First-principles data

formula  space group  method  electron density of states mass [m_e]  effective density of conduction states at 300 K [per cm³]  distance to the next conduction band [eV]  hole mass [m_e]  hole density of states mass [m_e]  effective density of valence states at 300 K [per cm³]
C<sub>10</sub>H<sub>9</sub>BrO<sub>2</sub>  P-1, no. 2  r2SCAN+rVV10  3.5  1.6e+20  0.21  3.9  9.0  6.8e+20
Pa2O4Se  R-3m  r²SCAN  16  1.6e+21  0.00  0.77  2.2  8.5e+19